Crystal  Symmetry  Case  Theory  Remark  Result
chalcopyrite AlAgS$_{2}$  I-42d, no. 122  -1.2% (110) biaxial strain  r2SCAN  -  lowest optical phonon at the zone centre (negative if imaginary) 32.81 cm⁻¹
LiSrP  P4/nmm  -  SOGGA  -  lowest optical phonon at the zone centre (negative if imaginary) 103.0 cm⁻¹
orthorhombic Al$_{4}$YAg  Immm, no. 71  -  SevenNet-l3i5 (machine-learned potential)  doubtful: it relaxed to a cell whose proportions differ from the given one's by over 8%  lowest optical phonon at the zone centre (negative if imaginary) 43.51 cm⁻¹
rhombohedral Ga$_{3}$InAs$_{2}$Sb$_{2}$  R3m, no. 160  -3% (11-20) biaxial strain  r2SCAN  -  lowest optical phonon at the zone centre (negative if imaginary) 28.29 cm⁻¹
β-PbO$_{2}$  P4$_{2}$/mnm, no. 136  +1.2% (100) biaxial strain  LDA  -  lowest optical phonon at the zone centre (negative if imaginary) 52.03 cm⁻¹
rhombohedral SnNiF$_{6}$  R-3, no. 148  -  PBEsol  -  lowest optical phonon at the zone centre (negative if imaginary) 123.3 cm⁻¹
BaMgNF  P4/nmm  -  PBEsol  -  lowest optical phonon at the zone centre (negative if imaginary) 42.14 cm⁻¹; mean electronic relative permittivity 4.664; long-wavelength refractive index (mean over directions) 2.160; birefringence (extraordinary less ordinary index) -0.084
rhombohedral CsGeCl3  R3m  -  PBEsol  -  lowest optical phonon at the zone centre (negative if imaginary) 44.20 cm⁻¹
zircon-type LuVO4  I41/amd  +2.4% uniaxial strain along [001], other dimensions held  r2SCAN  -  lowest optical phonon at the zone centre (negative if imaginary) 98.33 cm⁻¹; mean electronic relative permittivity 4.119; long-wavelength refractive index (mean over directions) 2.030; birefringence (extraordinary less ordinary index) 0.179
tetragonal Ga$_{4}$PAsSb$_{2}$  P-4m2, no. 115  -  WC  -  lowest optical phonon at the zone centre (negative if imaginary) 49.47 cm⁻¹
B2 AlRh  Pm-3m, no. 221  under uniaxial strain of +2% in the [110] direction, other dimensions fixed  PBEsol  -  lowest optical phonon at the zone centre (negative if imaginary) 261.6 cm⁻¹
tetragonal Cd$_{2}$SeTe  I-42d, no. 122  at a pressure of 1.5 GPa  r2SCAN  -  lowest optical phonon at the zone centre (negative if imaginary) 34.37 cm⁻¹
hexagonal La$_{2}$O$_{3}$  P-3m1, no. 164  -  r2SCAN  -  lowest optical phonon at the zone centre (negative if imaginary) 101.7 cm⁻¹; mean lattice thermal conductivity at 300 K 4.121 W/(m K); lattice thermal conductivity across the c axis at 300 K 4.177 W/(m K); lattice thermal conductivity along the c axis at 300 K 4.008 W/(m K); mean lattice thermal conductivity at 300 K with a single isotope of each element 4.122 W/(m K)
PdAgO2  Pmmm  -  MACE-MPA-0 (machine-learned potential)  -  lowest optical phonon at the zone centre (negative if imaginary) 101.0 cm⁻¹
ReO3-type WO$_{3}$  -  applied [001]–[110] shear of +6.75%  HISS+SOC  -  lowest optical phonon at the zone centre (negative if imaginary) -307.7 cm⁻¹
LaRu2SiAs  I4mm  +1% biaxial strain in the (001) plane  PBEsol  -  lowest optical phonon at the zone centre (negative if imaginary) 114.9 cm⁻¹